First-principles data

compound, system, functional, remark, result
α-cristobalite SiO2(101) with 4.9 single silanols per nm², "band of the rock of CH3 bonded to C (mixed with the rock of CH2 bonded to C and O; the 3rd highest in wavenumber of 3 such; one mode per cell) at the reacting site after the step O-H* + SiMe3(OEt) → O-SiMe2(OEt)* + CH4, 1.6 nm² cell", PBEsol, such values missed their lab check in r2SCAN+rVV10; the product may have lower forms, ν̃_harm 778 cm-1
clean Ru(0001) surface, "band of the C-H stretch of CH3 bonded to N (the lower in wavenumber of 2 such; 2 modes per cell) at the reacting site before the step SiMe3* → SiMe2* + Me* (earlier: SiMe3(NMe2) dissociates at its bond to NMe2), 1.0 nm² per periodic cell", PBEsol, such values missed their lab check in r2SCAN+rVV10, intensity-weighted harmonic frequency ΣI_iω_i/ΣI_i 2668 cm-1
β-Si3N4(0001) with 6.0 NH2 and 6.0 NH per nm², "band of the rock of NH2 bonded to Si (mixed with the antisymmetric Si-N stretch of NH bonded to two Si; 4 modes per cell) at the reacting site before the step N-H* + HfCl4 → N-HfCl3* + HCl, 1.5 nm² cell", r2SCAN+rVV10, "such values missed their lab check in r2SCAN+rVV10; less sure, as it couples to atoms that were held", intensity-weighted harmonic frequency ΣI_iω_i/ΣI_i 889 cm-1; harmonic wavenumber after deuteration (H → D) 718 cm-1
clean Rh(111) surface, "band of the in-plane vibration of H bonded to three Rh (the higher in wavenumber of 2 such; one mode per cell) at the reacting site before the step F* + H* → HF (earlier: HF dissociates at a bond to H), 1.0 nm² per periodic cell", rev-vdW-DF2, such values missed their lab check in r2SCAN+rVV10, ν̃_harm 761 cm-1